Q: What does r2SCAN+D3(BJ) give for TlGaO2Cl2 (C2/c)?
A: The electron band mass is 0.31 mₑ.

Q: What does DFT (LDA) give for BaSO4 (I41/amd)?
A: The electron band mass is 0.52 mₑ.

Q: What does DFT (r2SCAN) give for Li6S2Se (I4/mmm) (remark: doubtful)?
A: The electron band mass is 0.39 mₑ.

Task: estimate the r2SCAN-L result for Cs4KF5 (I4).
Answer: electron band mass 0.45 mₑ

Task: estimate the r2SCAN+D4 result for tetragonal CsRbGa₂O₄ (cesium rubidium gallium oxide) (I4̄, #82).
Answer: electron band mass 0.36 mₑ

Task: estimate the DFT (r2SCAN) result for monoclinic V₂WO₈ (vanadium tungsten oxide) (Cm, #8).
Answer: electron band mass 1.27 mₑ

Task: estimate the DFT (r2SCAN) result for rhombohedral SrPdCl₆ (strontium palladium chloride) (R3̄, #148).
Answer: electron band mass 2.33 mₑ

Task: estimate the DFT (LDA) result for monoclinic HgCd₃SSe₃ (Cm, #8) (remark: doubtful: the gap is so narrow that the bands may be inverted).
Answer: electron band mass 0.03 mₑ